Relaxed structures from a DFT study of Ag on Zn's site next to interstitial Li in ZnO (P63mc)

They can include metastable forms and reference structures, such as a clean host or a free molecule. Learned potentials proposed many of the starting structures, and made any amorphous part.

A periodic cell (AgLiO150Zn149, charge +1, net moment 1 μB), relaxed in HSE06:
301
Lattice="16.2469 0 0 -8.1234 14.0702 0 0 0 15.663" pbc="T T T"
Zn 3.207 1.914 0.039
Zn 6.498 1.885 0.042
Zn 9.789 1.914 0.038
Zn -1.626 10.3 0.108
Zn -3.328 13.199 0.108
Zn 0.077 13.199 0.107
O -0.003 1.883 1.981
O 3.24 1.89 2.011
O 6.498 1.881 2.017
O 9.756 1.89 2.011
O 12.999 1.883 1.981
O -1.625 4.701 1.973
O 1.62 4.7 1.98
O 4.876 4.69 1.979
O 8.12 4.69 1.979
O 11.376 4.7 1.98
O -3.249 7.523 1.97
O -0.001 7.523 1.97
O 3.249 7.507 1.971
O 6.498 7.505 1.973
O 9.747 7.507 1.971
O -4.873 10.328 1.978
O 1.622 10.328 1.978
O 4.875 10.321 1.972
O 8.121 10.321 1.972
O -6.503 13.137 1.982
O 3.252 13.137 1.982
O 6.498 13.137 1.975
O -1.626 10.326 2.051
O -3.276 13.158 2.072
O 0.025 13.158 2.072
Zn 1.613 0.941 2.617
Zn 11.383 0.941 2.617
Zn 14.621 0.941 2.605
Zn -0.004 3.759 2.604
Zn 3.244 3.773 2.618
Zn 6.498 3.766 2.625
Zn 9.752 3.773 2.618
Zn 13 3.759 2.604
Zn -1.625 6.576 2.595
Zn 1.623 6.576 2.598
Zn 4.874 6.57 2.6
Zn 8.122 6.57 2.6
Zn 11.373 6.576 2.598
Zn -3.267 9.382 2.636
Zn 0.016 9.382 2.635
Zn 3.253 9.382 2.594
Zn 6.498 9.38 2.599
Zn 9.743 9.382 2.595
Zn -4.899 12.193 2.642
Zn -1.625 12.225 2.637
Zn 1.648 12.193 2.642
Zn 4.879 12.194 2.601
Zn 8.117 12.194 2.601
Zn 4.864 0.972 2.661
Zn 8.133 0.972 2.661
O 1.62 0.942 4.6
O 11.376 0.942 4.6
O 14.622 0.939 4.589
O 4.871 0.951 4.64
O 8.125 0.951 4.639
O -0.001 3.755 4.588
O 3.247 3.758 4.6
O 6.498 3.756 4.608
O 9.749 3.758 4.6
O 12.997 3.755 4.588
O -1.625 6.568 4.578
O 1.625 6.569 4.582
O 4.874 6.566 4.585
O 8.122 6.566 4.585
O 11.371 6.569 4.582
O -3.252 9.382 4.612
O 0.001 9.382 4.612
O 3.254 9.378 4.579
O 6.498 9.378 4.583
O 9.742 9.378 4.579
O -4.885 12.195 4.621
O -1.625 12.204 4.627
O 1.634 12.195 4.621
O 4.877 12.193 4.585
O 8.119 12.193 4.585
Zn -0.006 1.882 5.217
Zn 3.235 1.887 5.233
Zn 6.498 1.888 5.249
Zn 9.761 1.887 5.232
Zn 13.002 1.882 5.217
Zn -1.625 4.693 5.209
Zn 1.619 4.696 5.214
Zn 4.87 4.697 5.22
Zn 8.126 4.697 5.22
Zn 11.377 4.696 5.214
Zn -3.25 7.496 5.209
Zn -0.001 7.496 5.209
Zn 3.251 7.504 5.208
Zn 6.498 7.504 5.21
Zn 9.745 7.504 5.208
Zn -4.89 10.312 5.214
Zn -1.625 10.324 5.225
Zn 1.639 10.312 5.213
Zn 4.877 10.317 5.209
Zn 8.119 10.317 5.209
Zn -6.516 13.138 5.22
Zn -3.258 13.137 5.232
Zn 0.008 13.137 5.232
Zn 3.266 13.138 5.219
Zn 6.498 13.134 5.212
O -0.003 1.877 7.202
O 3.244 1.875 7.22
O 6.498 1.877 7.24
O 9.753 1.875 7.22
O 12.999 1.877 7.202
O -1.625 4.687 7.194
O 1.623 4.687 7.2
O 4.87 4.689 7.206
O 8.126 4.689 7.206
O 11.373 4.687 7.2
O -3.251 7.49 7.191
O 0 7.49 7.191
O 3.251 7.498 7.194
O 6.498 7.499 7.197
O 9.745 7.498 7.194
O -4.892 10.307 7.194
O -1.625 10.322 7.221
O 1.641 10.307 7.193
O 4.877 10.315 7.195
O 8.119 10.315 7.195
O -6.516 13.136 7.203
O -3.262 13.128 7.229
O 0.011 13.128 7.229
O 3.265 13.136 7.203
O 6.498 13.132 7.197
Zn 1.614 0.938 7.83
Zn 4.865 0.94 7.83
Zn 8.132 0.94 7.83
Zn 11.382 0.938 7.83
Zn 14.622 0.935 7.823
Zn -0.003 3.752 7.821
Zn 3.245 3.755 7.828
Zn 6.498 3.768 7.819
Zn 9.752 3.755 7.828
Zn 12.999 3.752 7.821
Zn -1.625 6.559 7.817
Zn 1.628 6.562 7.819
Zn 4.874 6.567 7.823
Zn 8.122 6.567 7.823
Zn 11.368 6.562 7.819
Zn -3.267 9.366 7.787
Zn 0.016 9.366 7.787
Zn 3.262 9.369 7.823
Zn 6.498 9.375 7.819
Zn 9.734 9.369 7.823
Zn -4.904 12.179 7.794
Zn -1.625 12.204 7.82
Zn 1.653 12.179 7.794
Zn 4.883 12.187 7.824
Zn 8.113 12.187 7.824
O 1.623 0.931 9.818
O 4.88 0.92 9.836
O 8.117 0.921 9.835
O 11.373 0.931 9.818
O 14.622 0.933 9.81
O -0.001 3.748 9.808
O 3.251 3.743 9.816
O 9.746 3.744 9.816
O 12.997 3.749 9.808
O 6.498 3.767 9.815
O -1.625 6.562 9.803
O 1.631 6.558 9.805
O 4.875 6.558 9.811
O 8.121 6.558 9.811
O 11.365 6.558 9.805
O -3.277 9.365 9.77
O 0.026 9.365 9.77
O 3.264 9.363 9.81
O 6.498 9.369 9.806
O 9.732 9.362 9.81
O -4.93 12.158 9.789
O -1.625 12.229 9.837
O 1.68 12.157 9.788
O 4.885 12.183 9.81
O 8.111 12.183 9.81
Zn -1.625 10.3 10.285
Zn -0.005 1.876 10.432
Zn 3.241 1.872 10.437
Zn 6.498 1.919 10.38
Zn 9.755 1.872 10.436
Zn 13.001 1.876 10.432
Zn -1.625 4.686 10.43
Zn 1.621 4.684 10.429
Zn 4.863 4.694 10.439
Zn 8.134 4.693 10.439
Zn 11.376 4.684 10.429
Zn -3.253 7.494 10.414
Zn 0.002 7.494 10.414
Zn 3.252 7.491 10.435
Zn 6.498 7.498 10.432
Zn 9.744 7.491 10.435
Zn -4.892 10.286 10.424
Zn 1.642 10.286 10.424
Zn 4.881 10.31 10.433
Zn 8.115 10.31 10.433
Zn -6.531 13.129 10.439
Zn -3.346 13.084 10.357
Zn 0.097 13.085 10.357
Zn 3.28 13.129 10.439
Zn 6.498 13.131 10.437
Li -1.625 13.903 11.939
O -1.626 10.082 12.23
O 6.498 1.731 12.416
O -0.01 1.876 12.418
O 3.206 1.896 12.425
O 9.791 1.897 12.425
O 13.007 1.876 12.418
O -1.625 4.682 12.415
O 1.62 4.686 12.416
O 4.887 4.654 12.427
O 8.109 4.654 12.426
O 11.377 4.686 12.416
O -3.263 7.464 12.405
O 0.012 7.465 12.405
O 3.258 7.495 12.424
O 6.498 7.491 12.418
O 9.738 7.495 12.424
O -4.87 10.322 12.417
O 1.619 10.322 12.417
O 4.874 10.312 12.42
O 8.121 10.312 12.42
O -6.498 13.129 12.426
O 3.247 13.129 12.425
O 6.498 13.128 12.424
O -3.258 13.189 12.388
O 0.009 13.191 12.387
Zn 14.622 0.933 13.047
Zn -0.004 3.749 13.045
Zn 6.498 3.685 13.035
Zn 13 3.749 13.045
Zn 4.883 6.545 13.043
Zn 8.113 6.545 13.043
Zn -1.625 6.551 13.036
Zn 1.638 6.551 13.045
Zn 11.357 6.551 13.045
Zn -3.293 9.314 13.019
Zn 0.042 9.315 13.018
Zn 3.255 9.375 13.042
Zn 6.498 9.368 13.042
Zn 9.74 9.375 13.043
Zn -4.865 12.204 13.04
Zn 1.613 12.204 13.04
Zn 4.876 12.186 13.046
Zn 8.12 12.186 13.046
Zn 1.591 0.933 13.054
Zn 11.405 0.933 13.054
Zn 4.745 0.984 13.147
Zn 8.252 0.984 13.147
Zn 3.234 3.771 13.056
Zn 9.762 3.771 13.056
Ag -1.628 11.757 13.386
O 1.62 0.944 15.039
O 11.376 0.944 15.039
O 14.622 0.94 15.032
O 6.498 3.733 15.017
O -0.002 3.76 15.03
O 3.241 3.769 15.038
O 9.755 3.769 15.038
O 12.998 3.76 15.03
O -1.625 6.584 15.023
O 1.618 6.583 15.029
O 4.874 6.562 15.027
O 8.122 6.562 15.027
O 11.378 6.583 15.029
O -3.225 9.417 15.012
O -0.026 9.418 15.012
O 3.237 9.388 15.028
O 6.498 9.378 15.026
O 9.758 9.388 15.028
O -4.862 12.215 15.03
O 1.611 12.215 15.03
O 4.872 12.194 15.03
O 8.124 12.194 15.03
O 4.849 0.974 15.089
O 8.147 0.974 15.089
O -1.626 12.304 15.358
Zn -0.009 1.885 15.661
Zn 13.006 1.885 15.661
Zn -1.625 4.703 15.652
Zn 1.613 4.708 15.661
Zn 4.879 4.689 15.657
Zn 8.117 4.689 15.657
Zn 11.383 4.708 15.661
Zn -3.248 7.521 15.65
Zn -0.003 7.521 15.65
Zn 3.253 7.508 15.651
Zn 6.498 7.503 15.653
Zn 9.743 7.508 15.651
Zn -4.873 10.333 15.656
Zn 1.622 10.333 15.655
Zn 4.874 10.317 15.651
Zn 8.122 10.317 15.651
Zn -6.51 13.136 15.661
Zn 3.259 13.136 15.66
Zn 6.498 13.134 15.655

A periodic cell (AgLiO150Zn149), relaxed in HSE06:
301
Lattice="16.2469 0 0 -8.1234 14.0702 0 0 0 15.663" pbc="T T T"
Zn 3.215 1.899 0.034
Zn 6.498 1.869 0.029
Zn 9.78 1.899 0.034
Zn 1.617 4.694 0.003
Zn 11.378 4.694 0.003
Zn -1.626 10.274 0.079
Zn -3.299 13.165 0.082
Zn 0.048 13.165 0.082
O -0.003 1.877 1.982
O 3.238 1.889 2.008
O 6.498 1.88 2.009
O 9.758 1.889 2.008
O 12.999 1.877 1.982
O -1.626 4.689 1.977
O 1.621 4.69 1.986
O 4.876 4.69 1.98
O 8.12 4.69 1.98
O 11.374 4.69 1.986
O -3.255 7.498 1.982
O 0.003 7.498 1.982
O 3.252 7.502 1.977
O 6.498 7.503 1.979
O 9.743 7.502 1.977
O -4.879 10.321 1.981
O 1.627 10.321 1.981
O 4.877 10.317 1.976
O 8.119 10.317 1.976
O -6.509 13.133 1.979
O 3.257 13.133 1.979
O 6.498 13.134 1.978
O -1.626 10.281 2.061
O -3.292 13.16 2.071
O 0.041 13.16 2.071
Zn 1.615 0.934 2.612
Zn 11.38 0.934 2.612
Zn 14.621 0.937 2.606
Zn 4.865 0.961 2.648
Zn 8.131 0.961 2.648
Zn -0.004 3.752 2.608
Zn 3.247 3.766 2.617
Zn 6.498 3.76 2.618
Zn 9.749 3.766 2.617
Zn 12.999 3.752 2.608
Zn -1.626 6.565 2.6
Zn 1.628 6.566 2.604
Zn 4.875 6.567 2.604
Zn 8.121 6.567 2.605
Zn 11.368 6.566 2.604
Zn -3.268 9.368 2.626
Zn 0.017 9.368 2.626
Zn 3.253 9.378 2.596
Zn 6.498 9.378 2.604
Zn 9.743 9.378 2.596
Zn -4.898 12.188 2.634
Zn -1.626 12.201 2.557
Zn 1.647 12.188 2.634
Zn 4.878 12.191 2.601
Zn 8.117 12.191 2.601
O 1.617 0.94 4.595
O 11.378 0.94 4.595
O 14.621 0.937 4.592
O 4.87 0.952 4.63
O 8.126 0.952 4.63
O -0.002 3.753 4.593
O 3.247 3.759 4.6
O 6.498 3.761 4.601
O 9.748 3.759 4.6
O 12.997 3.753 4.593
O -1.626 6.562 4.584
O 1.628 6.565 4.589
O 4.875 6.566 4.59
O 8.121 6.566 4.59
O 11.368 6.565 4.589
O -3.258 9.374 4.609
O 0.007 9.374 4.609
O 3.258 9.375 4.581
O 6.498 9.378 4.589
O 9.738 9.375 4.581
O -4.889 12.192 4.617
O -1.626 12.2 4.581
O 1.637 12.192 4.617
O 4.878 12.191 4.586
O 8.118 12.191 4.586
Zn -0.006 1.879 5.22
Zn 3.235 1.884 5.224
Zn 6.498 1.889 5.231
Zn 9.761 1.884 5.224
Zn 13.001 1.879 5.22
Zn -1.626 4.691 5.217
Zn 1.619 4.694 5.219
Zn 4.871 4.696 5.222
Zn 8.125 4.696 5.222
Zn 11.376 4.694 5.219
Zn -3.25 7.495 5.211
Zn -0.002 7.495 5.211
Zn 3.25 7.504 5.214
Zn 6.498 7.504 5.216
Zn 9.746 7.504 5.214
Zn -4.888 10.309 5.209
Zn -1.626 10.327 5.196
Zn 1.636 10.309 5.209
Zn 4.875 10.317 5.214
Zn 8.12 10.317 5.214
Zn -6.514 13.136 5.217
Zn -3.247 13.128 5.204
Zn -0.004 13.128 5.204
Zn 3.263 13.136 5.217
Zn 6.498 13.132 5.215
O -0.005 1.879 7.204
O 3.236 1.882 7.208
O 6.498 1.888 7.216
O 9.759 1.882 7.208
O 13 1.879 7.204
O -1.626 4.69 7.201
O 1.621 4.692 7.203
O 4.87 4.693 7.207
O 8.125 4.693 7.207
O 11.375 4.692 7.203
O -3.249 7.493 7.192
O -0.002 7.493 7.192
O 3.25 7.501 7.199
O 6.498 7.502 7.203
O 9.746 7.501 7.199
O -4.891 10.308 7.188
O -1.626 10.327 7.193
O 1.639 10.308 7.188
O 4.876 10.317 7.2
O 8.12 10.317 7.2
O -6.517 13.138 7.199
O -3.258 13.13 7.205
O 0.006 13.131 7.205
O 3.266 13.138 7.199
O 6.498 13.133 7.2
Zn 1.616 0.938 7.831
Zn 4.866 0.944 7.803
Zn 8.13 0.944 7.803
Zn 11.38 0.938 7.831
Zn 14.621 0.936 7.828
Zn -0.003 3.754 7.827
Zn 3.244 3.758 7.828
Zn 6.498 3.767 7.823
Zn 9.752 3.758 7.828
Zn 12.999 3.754 7.827
Zn -1.626 6.566 7.829
Zn 1.623 6.569 7.827
Zn 4.872 6.569 7.829
Zn 8.124 6.569 7.829
Zn 11.373 6.569 7.827
Zn -3.257 9.375 7.789
Zn 0.006 9.375 7.789
Zn 3.255 9.374 7.829
Zn 6.498 9.379 7.826
Zn 9.74 9.374 7.829
Zn -4.896 12.183 7.784
Zn -1.626 12.2 7.82
Zn 1.645 12.183 7.784
Zn 4.88 12.19 7.829
Zn 8.116 12.19 7.829
O 1.621 0.934 9.816
O 11.374 0.934 9.816
O 14.621 0.935 9.813
O 4.873 0.952 9.793
O 8.122 0.953 9.793
O -0.003 3.752 9.812
O 3.246 3.756 9.813
O 6.498 3.773 9.816
O 9.749 3.757 9.813
O 12.999 3.752 9.812
O -1.626 6.571 9.811
O 1.626 6.567 9.809
O 4.873 6.565 9.816
O 8.122 6.565 9.816
O 11.37 6.567 9.809
O -3.275 9.375 9.762
O 0.023 9.375 9.762
O 3.26 9.37 9.814
O 6.498 9.375 9.811
O 9.735 9.37 9.814
O -4.929 12.164 9.771
O -1.626 12.234 9.827
O 1.677 12.164 9.771
O 4.883 12.188 9.813
O 8.112 12.188 9.813
Zn -3.345 13.115 10.341
Zn 0.093 13.115 10.341
Zn -0.004 1.879 10.436
Zn 3.243 1.88 10.432
Zn 6.498 1.912 10.379
Zn 9.753 1.88 10.432
Zn 13 1.879 10.436
Zn -1.626 4.697 10.439
Zn 1.617 4.695 10.434
Zn 4.862 4.696 10.441
Zn 8.133 4.696 10.441
Zn 11.378 4.695 10.434
Zn -3.248 7.516 10.436
Zn -0.003 7.516 10.436
Zn 3.247 7.499 10.442
Zn 6.498 7.503 10.436
Zn 9.749 7.499 10.442
Zn -4.879 10.297 10.43
Zn -1.626 10.311 10.356
Zn 1.628 10.297 10.43
Zn 4.877 10.314 10.439
Zn 8.119 10.314 10.439
Zn -6.52 13.129 10.444
Zn 3.269 13.129 10.444
Zn 6.498 13.132 10.443
Li -1.626 13.867 12.006
O -1.626 9.959 12.248
O -3.333 13.279 12.324
O 0.082 13.279 12.323
O 6.498 1.751 12.41
O -0.013 1.876 12.421
O 3.185 1.926 12.417
O 9.811 1.926 12.417
O 13.009 1.876 12.421
O -1.626 4.683 12.422
O 1.618 4.688 12.418
O 4.888 4.663 12.429
O 8.108 4.663 12.429
O 11.378 4.688 12.418
O -3.279 7.446 12.416
O 0.028 7.446 12.416
O 3.262 7.499 12.429
O 6.498 7.496 12.422
O 9.733 7.499 12.429
O -4.871 10.325 12.418
O 1.62 10.325 12.418
O 4.875 10.312 12.424
O 8.121 10.312 12.424
O -6.502 13.127 12.427
O 3.251 13.127 12.427
O 6.498 13.126 12.428
Zn 1.595 0.93 13.048
Zn 11.4 0.93 13.048
Zn 14.621 0.931 13.049
Zn 6.498 3.687 13.033
Zn -0.004 3.752 13.046
Zn 13 3.752 13.046
Zn -1.626 6.567 13.035
Zn 4.883 6.552 13.048
Zn 8.113 6.552 13.048
Zn -3.275 9.324 13.043
Zn 0.024 9.324 13.043
Zn 3.245 9.383 13.045
Zn 6.498 9.373 13.046
Zn 9.75 9.383 13.045
Zn -4.829 12.214 13.028
Zn 1.578 12.214 13.028
Zn 4.87 12.187 13.048
Zn 8.125 12.187 13.048
Zn 4.73 1.009 13.131
Zn 8.266 1.009 13.131
Zn 3.233 3.784 13.06
Zn 9.763 3.784 13.06
Zn 1.642 6.552 13.054
Zn 11.353 6.552 13.054
Ag -1.624 11.796 13.372
O 1.621 0.94 15.037
O 11.375 0.94 15.037
O 14.621 0.935 15.035
O 6.498 3.729 15.019
O 0 3.751 15.034
O 3.246 3.76 15.043
O 9.75 3.76 15.043
O 12.996 3.751 15.034
O -1.626 6.565 15.029
O 1.63 6.564 15.04
O 4.876 6.559 15.033
O 8.119 6.559 15.033
O 11.365 6.564 15.04
O -3.249 9.372 15.04
O -0.002 9.372 15.04
O 3.243 9.383 15.032
O 6.498 9.376 15.032
O 9.753 9.383 15.033
O -4.868 12.208 15.024
O 1.617 12.208 15.024
O 4.874 12.191 15.034
O 8.122 12.191 15.034
O 4.849 0.962 15.079
O 8.146 0.962 15.079
O -1.625 12.23 15.497
Zn -0.007 1.877 15.66
Zn 13.002 1.877 15.66
Zn -1.626 4.691 15.653
Zn 4.881 4.684 15.657
Zn 8.115 4.684 15.657
Zn -3.252 7.496 15.659
Zn 0.001 7.496 15.659
Zn 3.253 7.506 15.654
Zn 6.498 7.502 15.657
Zn 9.743 7.506 15.654
Zn -4.866 10.328 15.652
Zn 1.615 10.328 15.652
Zn 4.872 10.315 15.653
Zn 8.123 10.315 15.653
Zn -6.502 13.129 15.654
Zn 3.25 13.129 15.654
Zn 6.498 13.129 15.656

A periodic cell (AgLiO150Zn149, charge +1, net moment 1 μB), relaxed in DD-r2SCAN (23.1% exact exchange):
301
Lattice="16.1289 0 0 -8.0644 13.968 0 0 0 15.5288" pbc="T T T"
Zn -0.009 1.872 -0.001
Zn 3.184 1.901 0.041
Zn 6.451 1.87 0.047
Zn 9.718 1.901 0.04
Zn 12.911 1.872 -0.001
Zn 1.601 4.676 -0.002
Zn 11.3 4.676 -0.002
Zn -6.462 13.04 -0.001
Zn 3.234 13.04 -0.001
Zn -1.614 10.232 0.116
Zn -3.305 13.106 0.115
Zn 0.078 13.106 0.115
O -0.002 1.87 1.967
O 3.216 1.877 1.998
O 6.451 1.867 2.007
O 9.685 1.877 1.998
O 12.904 1.87 1.967
O -1.614 4.669 1.958
O 1.608 4.667 1.965
O 4.841 4.656 1.965
O 8.061 4.656 1.965
O 11.294 4.667 1.965
O -3.226 7.471 1.955
O -0.002 7.471 1.955
O 3.226 7.453 1.957
O 6.451 7.45 1.959
O 9.676 7.453 1.957
O 4.839 10.246 1.957
O 8.063 10.246 1.957
O -4.836 10.254 1.964
O -1.614 10.253 2.045
O 1.609 10.254 1.964
O -6.455 13.042 1.968
O 3.228 13.042 1.968
O 6.451 13.043 1.961
O -3.253 13.064 2.066
O 0.026 13.064 2.065
Zn 1.602 0.934 2.597
Zn 11.3 0.934 2.596
Zn 14.515 0.935 2.583
Zn 4.828 0.967 2.646
Zn 8.074 0.967 2.646
Zn -0.004 3.733 2.582
Zn 3.22 3.747 2.597
Zn 6.451 3.739 2.607
Zn 9.682 3.747 2.597
Zn 12.906 3.733 2.582
Zn -1.614 6.53 2.572
Zn 1.61 6.53 2.576
Zn 4.838 6.522 2.578
Zn 8.064 6.522 2.578
Zn 11.292 6.53 2.576
Zn -3.243 9.315 2.618
Zn 0.016 9.315 2.618
Zn 3.229 9.314 2.572
Zn 6.451 9.312 2.577
Zn 9.672 9.314 2.572
Zn -4.865 12.104 2.625
Zn -1.614 12.139 2.62
Zn 1.637 12.104 2.625
Zn 4.844 12.106 2.579
Zn 8.058 12.106 2.579
O -1.614 6.52 4.54
O 1.613 6.522 4.545
O 4.839 6.518 4.548
O 8.063 6.518 4.548
O 11.289 6.522 4.545
O 3.231 9.309 4.541
O 6.451 9.31 4.546
O 9.671 9.309 4.541
O 4.842 12.104 4.548
O 8.06 12.104 4.548
O 1.608 0.936 4.564
O 4.836 0.945 4.61
O 8.066 0.945 4.609
O 11.293 0.936 4.564
O 14.515 0.933 4.553
O -0.001 3.728 4.551
O 3.223 3.731 4.565
O 6.451 3.729 4.575
O 9.679 3.731 4.565
O 12.903 3.728 4.551
O -3.228 9.314 4.58
O 0.001 9.314 4.58
O -4.85 12.107 4.589
O -1.614 12.117 4.597
O 1.623 12.107 4.589
Zn -0.007 1.869 5.173
Zn 3.21 1.874 5.192
Zn 6.451 1.875 5.212
Zn 9.691 1.874 5.192
Zn 12.908 1.869 5.173
Zn -1.614 4.659 5.165
Zn 1.607 4.662 5.171
Zn 4.834 4.663 5.177
Zn 8.068 4.663 5.177
Zn 11.294 4.662 5.171
Zn -3.226 7.44 5.166
Zn -0.001 7.44 5.166
Zn 3.227 7.449 5.164
Zn 6.451 7.45 5.166
Zn 9.675 7.449 5.164
Zn -4.856 10.236 5.171
Zn -1.614 10.25 5.186
Zn 1.628 10.236 5.171
Zn 4.841 10.242 5.165
Zn 8.06 10.242 5.165
Zn -6.471 13.044 5.177
Zn -3.236 13.042 5.193
Zn 0.008 13.042 5.193
Zn 3.243 13.044 5.177
Zn 6.451 13.038 5.167
O -0.003 1.863 7.144
O 12.905 1.863 7.144
O -1.614 4.653 7.135
O 1.611 4.653 7.141
O 4.834 4.656 7.147
O 8.068 4.656 7.147
O 11.29 4.653 7.141
O -3.227 7.434 7.133
O 0 7.434 7.133
O 3.227 7.443 7.134
O 6.451 7.444 7.138
O 9.675 7.443 7.134
O -4.858 10.23 7.136
O 1.631 10.23 7.136
O 4.842 10.24 7.136
O 8.06 10.24 7.136
O -6.471 13.041 7.145
O 3.243 13.041 7.145
O 6.451 13.037 7.137
O 3.22 1.861 7.165
O 6.451 1.863 7.188
O 9.682 1.861 7.164
O -1.614 10.249 7.167
O -3.24 13.032 7.176
O 0.012 13.032 7.176
Zn -3.244 9.297 7.72
Zn 0.017 9.297 7.72
Zn -4.871 12.089 7.728
Zn 1.644 12.089 7.727
Zn 1.601 0.931 7.765
Zn 4.829 0.933 7.77
Zn 8.073 0.933 7.77
Zn 11.3 0.931 7.765
Zn 14.515 0.928 7.757
Zn -0.003 3.725 7.755
Zn 3.221 3.728 7.763
Zn 6.451 3.743 7.753
Zn 9.681 3.728 7.763
Zn 12.905 3.725 7.755
Zn -1.614 6.511 7.752
Zn 1.617 6.514 7.754
Zn 4.838 6.519 7.757
Zn 8.063 6.519 7.757
Zn 11.285 6.514 7.754
Zn 3.24 9.3 7.758
Zn 6.451 9.306 7.753
Zn 9.662 9.3 7.758
Zn -1.614 12.117 7.759
Zn 4.849 12.098 7.758
Zn 8.053 12.098 7.758
O 1.612 0.923 9.739
O 11.29 0.923 9.738
O 14.515 0.926 9.729
O -0.001 3.721 9.726
O 3.227 3.715 9.736
O 6.451 3.745 9.733
O 9.674 3.715 9.736
O 12.903 3.721 9.726
O -1.614 6.514 9.723
O 1.619 6.509 9.725
O 4.84 6.51 9.73
O 8.062 6.51 9.73
O 11.283 6.509 9.725
O -3.254 9.297 9.689
O 0.027 9.297 9.689
O 3.243 9.292 9.73
O 6.451 9.3 9.725
O 9.659 9.292 9.73
O -4.902 12.065 9.707
O 1.675 12.065 9.706
O 4.852 12.094 9.729
O 8.05 12.094 9.729
O 4.847 0.91 9.76
O 8.055 0.91 9.76
O -1.613 12.146 9.763
Zn -1.614 10.227 10.194
Zn -0.005 1.862 10.344
Zn 6.451 1.912 10.29
Zn 12.907 1.862 10.344
Zn 1.609 4.649 10.341
Zn 11.293 4.649 10.341
Zn -1.614 4.651 10.342
Zn -3.229 7.439 10.326
Zn 0.002 7.439 10.326
Zn 3.229 7.435 10.348
Zn 6.451 7.443 10.344
Zn 9.673 7.435 10.348
Zn -4.858 10.208 10.337
Zn 1.631 10.208 10.337
Zn 4.846 10.234 10.346
Zn 8.055 10.234 10.346
Zn -3.331 12.983 10.269
Zn 0.104 12.983 10.269
Zn 6.451 13.036 10.35
Zn 3.219 1.857 10.351
Zn 9.683 1.857 10.351
Zn 4.826 4.661 10.352
Zn 8.075 4.661 10.352
Zn -6.487 13.033 10.352
Zn 3.259 13.033 10.352
Li -1.613 13.804 11.798
O -1.614 10.007 12.124
O 6.451 1.717 12.311
O -0.01 1.862 12.315
O 3.185 1.88 12.324
O 9.717 1.88 12.324
O 12.912 1.862 12.315
O -1.614 4.647 12.312
O 4.853 4.618 12.324
O 8.049 4.618 12.324
O 1.609 4.65 12.313
O 11.293 4.65 12.313
O -3.24 7.408 12.301
O 0.012 7.408 12.301
O 3.235 7.44 12.322
O 6.451 7.435 12.315
O 9.667 7.44 12.322
O -4.834 10.247 12.315
O 1.607 10.247 12.315
O 4.839 10.237 12.317
O 8.063 10.237 12.317
O -6.45 13.033 12.323
O 3.223 13.033 12.323
O 6.451 13.032 12.321
O -3.232 13.089 12.284
O 0.005 13.089 12.284
Zn 1.581 0.926 12.944
Zn 11.321 0.926 12.944
Zn 14.515 0.926 12.937
Zn -0.004 3.721 12.934
Zn 3.212 3.741 12.946
Zn 6.451 3.651 12.923
Zn 9.69 3.741 12.946
Zn 12.905 3.721 12.934
Zn -1.614 6.503 12.925
Zn 1.627 6.502 12.934
Zn 4.848 6.495 12.933
Zn 8.054 6.495 12.933
Zn 11.275 6.502 12.934
Zn -3.267 9.246 12.907
Zn 0.04 9.246 12.906
Zn 3.231 9.306 12.932
Zn 6.451 9.299 12.931
Zn 9.671 9.306 12.932
Zn -4.828 12.115 12.93
Zn 1.601 12.115 12.93
Zn 4.84 12.097 12.935
Zn 8.061 12.097 12.935
Zn 4.716 0.971 13.036
Zn 8.186 0.971 13.036
Ag -1.615 11.676 13.274
O 1.609 0.937 14.914
O 11.292 0.937 14.914
O 14.515 0.933 14.906
O -0.002 3.733 14.905
O 3.217 3.742 14.913
O 6.451 3.704 14.891
O 9.685 3.742 14.913
O 12.904 3.733 14.905
O -1.614 6.539 14.897
O 1.605 6.538 14.903
O 4.838 6.514 14.902
O 8.063 6.514 14.902
O 11.297 6.538 14.903
O 3.212 9.321 14.902
O 6.451 9.309 14.9
O 9.689 9.321 14.902
O -3.197 9.355 14.884
O -0.03 9.355 14.884
O -4.825 12.127 14.905
O 1.598 12.128 14.905
O 4.836 12.106 14.905
O 8.065 12.106 14.905
O 4.814 0.967 14.965
O 8.088 0.968 14.965
O -1.614 12.217 15.241
Zn -1.614 4.671 15.518
Zn 4.845 4.654 15.524
Zn 8.057 4.654 15.524
Zn 6.451 7.448 15.519
Zn -3.223 7.472 15.516
Zn -0.004 7.472 15.516
Zn 3.229 7.454 15.517
Zn 9.672 7.454 15.517
Zn 4.838 10.241 15.517
Zn 8.063 10.241 15.517
Zn -4.836 10.259 15.523
Zn 1.608 10.259 15.522
Zn 6.451 13.038 15.521
